B2 YRh (-0.75% uniaxial strain along [001]) was studied in r2SCAN, where its N(E) within ~0.2 eV of EF equals 0.481 states/eV per atom.
orthorhombic Mn₃Fe₂RuAs₃ (manganese iron ruthenium arsenide) in No. 38 (+1.6% uniaxial strain along [100], other dimensions held) was studied in PBE, where its N(E) within ~0.2 eV of EF equals 0.446 states/eV per atom, its spin polarization near the Fermi level equals -41.53 %, its largest single-site spin moment (m_max) equals 3.192 Bohr magnetons, its E(ε) − E(0) equals 2.050 meV per atom and its stress along the uniaxial loading direction (positive for tension) equals 3.150 GPa.
tetragonal MnFePd intermetallic in No. 107 was studied in PBE, where its magnetic moment per atom equals 0.00 Bohr magnetons per atom.
Within PET-OMAD-S+D3(BJ) (machine-learned potential), monoclinic KNaPt₄Se₃S₃ in No. 8 (+1.6% biaxial strain in the (001) plane, other dimensions held) is found to have an E(ε) − E(0) of 4.033 meV per atom and a half-trace of the in-plane stress tensor (compression negative) of 1.876 GPa.
trigonal Cd₃SeTe₂ in No. 156 was studied in GW (G0W0@PBE), where its calculated lowest direct bandgap equals 0.981 eV.
zinc-blende MgS was studied in PBEsol, where its static dielectric constant ε0 equals 6.7. Experiment gives MgS (rock salt, Fm-3m) a static permittivity of 11.
Within PET-MAD-S 1.6+D3(BJ) (machine-learned potential), monoclinic Mg₂SnGeN₄ in No. 7 (+1.5% biaxial strain in the (100) plane, other dimensions held) is found to have an E(ε) − E(0) of 5.970 meV per atom and a half-trace of the in-plane stress tensor (compression negative) of 4.901 GPa.
tetragonal Ba₂ZrSnO₆ (barium zirconium tin oxide) in No. 123 (+3% uniaxial strain along [001]) was studied in PET-MAD-S 1.6 (machine-learned potential), where its E(ε) − E(0) equals 10.04 meV per atom and its stress along the uniaxial loading direction (positive for tension) equals 7.062 GPa.
tetragonal Al₃Sb₂Bi in No. 119 was studied in PBE, where its calculated bandgap equals 0.62 eV.
Within PBEsol, orthorhombic Ca₃CdO₄ (calcium cadmium oxide) in No. 65 (-1% uniaxial strain along [100]) is found to have a volume per atom of 13.4 Å³ per atom.
Within vdW-DF, orthorhombic Ba₂SrHfTi₂O₉ in No. 65 is found to have a calculated bandgap of 2.04 eV.
Within PET-OMat-S (machine-learned potential), MgAl2O4 in Imma (+1.2% biaxial strain in the (010) plane) is found to have a frequency of the lowest Γ-point optical mode (negative values denote imaginary frequencies) of 218.3 cm^-1.
β-Y₂Si₂O₇ (+3% uniaxial strain along [001]) was studied in r2SCAN, where its directional harmonic mean hole mass ⟨1/mh*⟩⁻¹ equals 2.906 m_0, its E(ε) − E(0) equals 4.345 meV per atom and its stress along the uniaxial loading direction (positive for tension) equals 3.838 GPa.
Within PBEsol, orthorhombic La₂Ti₂O₇ (lanthanum titanium oxide) in No. 36 (-1.2% uniaxial strain along [010]) is found to have an electron effective mass of 1.40 m_0.
rhombohedral Sc₂GaAlO₆ (scandium gallium aluminum oxide) in No. 146 (at 5 GPa) was studied in PBEsol, where its volume per atom equals 9.9 Å³ per atom.
Within PBE, trigonal ZrSnO₄ (zirconium tin oxide) in No. 164 (+1.5% biaxial strain in the (0001) plane, other dimensions held) is found to have a calculated lowest direct bandgap of 2.060 eV.
Within PET-OMat-S (machine-learned potential), rhombohedral Cd₃HgSeTe₃ in No. 160 is found to have a ΔEf of -0.41 eV per atom.
Within PBE, rhombohedral GaAl intermetallic in No. 166 (+1.5% biaxial strain in the (10-10) plane) (remark: doubtful) is found to have an E(ε) − E(0) of 0.537 meV per atom and a half-trace of the in-plane stress tensor (compression negative) of 0.225 GPa.
Within PBE, monoclinic ScCu₂GaO₄ (scandium copper gallium oxide) in No. 12 is found to have an electron effective mass of 0.48 m_0.
HfZr2TiO8 in Pmm2 was studied in PBE, where its lattice parameter a equals 3.564 Å, its unit-cell edge length b equals 3.567 Å, its unit cell dimension c equals 10.54 Å, its calculated density equals 6.650 g/cm3 and its mean NN distance equals 2.031 Å.
WMoCuAl5 in P4/mmm (+1.6% biaxial strain in the (001) plane) was studied in PBE, where its volume per atom equals 15.1 Å³ per atom.
tetragonal RbLaIrO₄ (rubidium lanthanum iridium oxide) in No. 107 (+1% biaxial strain in the (100) plane) was studied in MACE-MPA-0 (machine-learned potential), where its volume per atom equals 14.8 Å³ per atom.
hexagonal SrInBi intermetallic in No. 194 was studied in PET-OMAD-S (machine-learned potential), where its frequency of the lowest Γ-point optical mode (negative values denote imaginary frequencies) equals -30.35 cm^-1.
ReMoWSe9 in P3m1 was studied in PET-MAD-S 1.6 (machine-learned potential), where its volume per atom equals 30.8 Å³ per atom.
Within PET-OMAD-S (machine-learned potential), HfSnO4 in Cmmm is found to have a volume per atom of 12.3 Å³ per atom.
Within HSE06, rhombohedral LaGaO3 in R-3c (+1.5% biaxial strain in the (0001) plane) is found to have a calculated lowest direct bandgap of 5.282 eV. In experiments on unstrained LaGaO3 (orthorhombic perovskite, Pnma), the band gap is 4.4 eV.
Within PBEsol, cubic Ba₃GeSe₄ in No. 221 is found to have a frequency of the lowest Γ-point optical mode (negative values denote imaginary frequencies) of -155.2 cm^-1.
Within PBE, hexagonal Cd₂Bi intermetallic in No. 187 is found to have a volume per atom of 27.6 Å³ per atom.
Within r2SCAN, trigonal Ge₇Si in No. 156 is found to have a calculated lowest direct bandgap of 0.367 eV.
Within r2SCAN+rVV10, rhombohedral Ta₂Si₃C₃Sn₂ in No. 160 is found to have a N(E) within ~0.2 eV of EF of 0.562 states/eV per atom.
monoclinic Fe₄B₃ (iron boride) in No. 15 was studied in PBEsol, where its calculated density equals 7.359 g/cm3, its mean NN distance equals 1.946 Å, its lattice parameter a equals 6.348 Å, its unit-cell edge length b equals 4.920 Å, its unit cell dimension c equals 7.531 Å and its β angle of the conventional unit cell equals 101.0 degrees.
Within optB86b-vdW, wurtzite CuCl in No. 186 (remark: doubtful: it includes the strain energy of another functional's geometry) is found to have a total-energy difference E − E_I41/amd of 6.80 meV per atom.